{"compound": "SrCaGe₂N₂", "space_group": "P2₁/m, monoclinic", "system": "2 + 2 superlattice", "method": "vdW-DF3-opt1", "density of electronic states g(E) within roughly 0.4 eV on either side of the Fermi level [states/eV per atom]": 0.189}
{"compound": "Rh₃Mg₂In", "space_group": "P4/mmm, tetragonal", "method": "DFT-PBEsol", "density of electronic states g(E) within roughly 0.4 eV on either side of the Fermi level [states/eV per atom]": 0.527}
{"compound": "Zr₂ZnN", "space_group": "Cmcm, orthorhombic", "method": "DFT-r2SCAN", "density of electronic states g(E) within roughly 0.4 eV on either side of the Fermi level [states/eV per atom]": 0.420}
{"compound": "Cd₄Ag", "space_group": "I4/m, tetragonal", "method": "DFT-r2SCAN", "density of electronic states g(E) within roughly 0.4 eV on either side of the Fermi level [states/eV per atom]": 0.328}
{"compound": "LiYCu₂P₂", "space_group": "P3̄m1, trigonal", "method": "DFT-r2SCAN", "density of electronic states g(E) within roughly 0.4 eV on either side of the Fermi level [states/eV per atom]": 0.070}
{"compound": "CuPdSn", "space_group": "I4/mmm, tetragonal", "method": "DFT-r2SCAN", "density of electronic states g(E) within roughly 0.4 eV on either side of the Fermi level [states/eV per atom]": 0.364}
{"compound": "NbVCrAl", "space_group": "Ama2, orthorhombic", "method": "DFT-r2SCAN", "remark": "doubtful: the average over energy may be far from the value at the Fermi level itself, and can even change the other way", "density of electronic states g(E) within roughly 0.4 eV on either side of the Fermi level [states/eV per atom]": 1.083}
{"compound": "Ta₂Pd", "space_group": "I4/mcm, tetragonal", "method": "DFT (LDA)", "density of electronic states g(E) within roughly 0.4 eV on either side of the Fermi level [states/eV per atom]": 0.863}
{"compound": "VB", "space_group": "Pnma, orthorhombic", "method": "DFT-r2SCAN", "density of electronic states g(E) within roughly 0.4 eV on either side of the Fermi level [states/eV per atom]": 0.278}
{"compound": "B1 InSe", "method": "r2SCAN+D3(BJ)", "density of electronic states g(E) within roughly 0.4 eV on either side of the Fermi level [states/eV per atom]": 0.434}
{"compound": "MoWRhCo", "space_group": "Pmmm, orthorhombic", "system": "1 + 1 superlattice", "method": "r2SCAN+rVV10", "density of electronic states g(E) within roughly 0.4 eV on either side of the Fermi level [states/eV per atom]": 0.672}
{"compound": "BiInAsP", "space_group": "R3m", "system": "1 + 1 superlattice", "method": "DFT-r2SCAN", "density of electronic states g(E) within roughly 0.4 eV on either side of the Fermi level [states/eV per atom]": 0.352}
{"compound": "WRh₂Co", "space_group": "Ama2, orthorhombic", "method": "DFT-PBEsol", "density of electronic states g(E) within roughly 0.4 eV on either side of the Fermi level [states/eV per atom]": 0.731, "spin polarization near the Fermi level [%]": -2.71, "maximum spin magnetic moment on a single atom [μ_B]": 0.607}
{"compound": "Ca₄Cu₃Ag₃Ga₂", "space_group": "R3̄m, rhombohedral", "system": "1 + 1 superlattice", "method": "DFT (LDA)", "density of electronic states g(E) within roughly 0.4 eV on either side of the Fermi level [states/eV per atom]": 0.504}
{"compound": "Cu₆InSn", "space_group": "P4/mmm, tetragonal", "system": "1 + 1 superlattice", "method": "r2SCAN+D3(BJ)", "density of electronic states g(E) within roughly 0.4 eV on either side of the Fermi level [states/eV per atom]": 0.268}
{"compound": "La₂ZrTiGe₂", "space_group": "P4̄m2, tetragonal", "method": "rSCAN", "density of electronic states g(E) within roughly 0.4 eV on either side of the Fermi level [states/eV per atom]": 1.183}
{"compound": "YPtNiIn", "space_group": "P63mc", "method": "DFT (LDA)", "density of electronic states g(E) within roughly 0.4 eV on either side of the Fermi level [states/eV per atom]": 0.602}
{"compound": "VWO₄", "space_group": "Pmn2₁, orthorhombic", "system": "2 + 2 superlattice", "method": "vdW-DF-C09", "density of electronic states g(E) within roughly 0.4 eV on either side of the Fermi level [states/eV per atom]": 0.475, "spin polarization near the Fermi level [%]": 34.54, "maximum spin magnetic moment on a single atom [μ_B]": 1.593}
{"compound": "TaRh", "space_group": "Pmma, orthorhombic", "method": "DFT-HSE06", "density of electronic states g(E) within roughly 0.4 eV on either side of the Fermi level [states/eV per atom]": 0.633}
{"compound": "Ti₄MnCr", "space_group": "Cmme, orthorhombic", "system": "2 + 2 superlattice", "method": "DFT-r2SCAN", "density of electronic states g(E) within roughly 0.4 eV on either side of the Fermi level [states/eV per atom]": 1.056, "spin polarization near the Fermi level [%]": -10.07, "maximum spin magnetic moment on a single atom [μ_B]": 2.522}
{"compound": "TaNb₂In", "space_group": "P2/m, monoclinic", "system": "1 + 1 superlattice", "method": "r2SCAN-L", "density of electronic states g(E) within roughly 0.4 eV on either side of the Fermi level [states/eV per atom]": 0.713}
{"compound": "MnFeW₂P₄", "space_group": "P3̄m1, trigonal", "system": "1 + 1 superlattice", "method": "TASK", "density of electronic states g(E) within roughly 0.4 eV on either side of the Fermi level [states/eV per atom]": 0.408, "spin polarization near the Fermi level [%]": -39.75, "maximum spin magnetic moment on a single atom [μ_B]": 2.799}
{"compound": "TaAg", "space_group": "Cmme, orthorhombic", "method": "DFT-r2SCAN", "density of electronic states g(E) within roughly 0.4 eV on either side of the Fermi level [states/eV per atom]": 0.677}
{"compound": "TaNiPt", "space_group": "Amm2, orthorhombic", "system": "1 + 1 superlattice", "method": "DFT (LDA)", "density of electronic states g(E) within roughly 0.4 eV on either side of the Fermi level [states/eV per atom]": 0.488}
{"compound": "Mg₂YSiGe", "space_group": "Cmmm, orthorhombic", "system": "1 + 1 superlattice", "method": "HLE17", "density of electronic states g(E) within roughly 0.4 eV on either side of the Fermi level [states/eV per atom]": 0.437}
{"compound": "PtAuAg₂", "space_group": "R3m, rhombohedral", "method": "DFT (LDA)", "density of electronic states g(E) within roughly 0.4 eV on either side of the Fermi level [states/eV per atom]": 0.371}
{"compound": "CoPdSi₂", "space_group": "P2₁, monoclinic", "method": "DFT-r2SCAN", "density of electronic states g(E) within roughly 0.4 eV on either side of the Fermi level [states/eV per atom]": 0.362}
{"compound": "Li₄CaPbP₂H₂", "space_group": "Amm2, orthorhombic", "system": "1 + 1 superlattice", "method": "DFT-PBEsol", "density of electronic states g(E) within roughly 0.4 eV on either side of the Fermi level [states/eV per atom]": 0.104}
{"compound": "NbMoWAl", "space_group": "P4/mmm, tetragonal", "system": "2 + 2 superlattice", "method": "DFT (LDA)", "density of electronic states g(E) within roughly 0.4 eV on either side of the Fermi level [states/eV per atom]": 0.839}
{"compound": "NiAu₂Zn", "space_group": "P4/mmm, tetragonal", "method": "DFT (LDA)", "density of electronic states g(E) within roughly 0.4 eV on either side of the Fermi level [states/eV per atom]": 0.407}
{"compound": "NbRu₂Zn", "space_group": "P4/mmm, tetragonal", "method": "DFT-PBEsol", "density of electronic states g(E) within roughly 0.4 eV on either side of the Fermi level [states/eV per atom]": 0.594}
{"compound": "W₂IrPt", "space_group": "P2/m, monoclinic", "system": "2 + 2 superlattice", "method": "DFT-PBEsol", "density of electronic states g(E) within roughly 0.4 eV on either side of the Fermi level [states/eV per atom]": 0.511}